Crystal	Space group	Case	Theory	Remark	Result
SeO$_2$	I4/m, no. 87	-	r²SCAN	-	electronic permittivity by r2SCAN 2.82
ZnGa$_2$SnN$_4$	Pmn2$_1$, no. 31	(001) face	r2SCAN+rVV10	may be polar	surface energy 2.11 J/m2
Na$_2$GeSe$_3$	Cmc2$_1$, no. 36	(010) face	r2SCAN+rVV10	-	surface energy 0.31 J/m2
LaIr2Ge2	P4/nmm	interstitial He	r²SCAN	in a cell of 20 atoms	binding energy of one added He atom -2.11 eV; volume that one added He atom takes up 4.8 Å³
PbZnH$_6$F$_{12}$	R-3, no. 148	-	r2SCAN+rVV10	-	volume 11.8 Å³/atom
LaAlN$_2$	P3$_1$21, no. 152	-	r2SCAN+rVV10	-	shear modulus 87 GPa; Young's modulus 219 GPa
MgScZrTi$_2$N$_5$	R3m, no. 160	-	r²SCAN	-	shear modulus 163 GPa; Young's modulus 395 GPa
Mg$_2$TlSn$_2$As$_5$	P1, no. 1	-	HSE	-	theoretical least direct gap 0.67 eV
TiAl$_2$Si	I-4m2, no. 119	(112) face	r²SCAN	-	work function 4.22 eV
Na$_2$CrO$_3$	Cc, no. 9	(010) face	r²SCAN	-	ionization energy 1.66 eV
Ba$_{24}$ThZr$_2$RuO$_{32}$	P4/mmm, no. 123	-	r2SCANh	-	theoretical band gap 2.35 eV
Ta$_4$InC$_3$	P6$_3$/mmc, no. 194	-	r²SCAN	-	density 13.63 g/cm³; cohesive energy 7.75 eV/atom; states at Fermi level 0.33 per eV per atom
M-Nb$_2$O$_5$	-	-	r²SCAN	-	mean surface energy of the equilibrium shape 0.62 J/m²; share of the equilibrium shape on its main form of face 78 %; flatness of the equilibrium shape 1; elongation of the equilibrium shape 1.87; sphericity of the equilibrium shape 0.79; formation energy of a 5 nm particle -2.791 eV per atom
Li$_4$BeAl$_6$SiO$_8$N$_4$	Pmn2$_1$, no. 31	-	r2SCAN+rVV10	-	hole self-trapping energy 0.47 eV; depth of the self-trapped hole's level 1.83 eV
ordered Sc$_2$Se$_{2.5}$S$_{0.5}$	F222, no. 22	Cu at an interstitial site ($\mathrm{Cu_{i}}$)	r2SCAN+rVV10	may include the filling of a band	binding energy of one added Cu atom -0.56 eV
Sr$_2$Ca$_3$O(O$_2$)$_4$	C2/m, no. 12	(103) face	r²SCAN	-	ionization energy 4.87 eV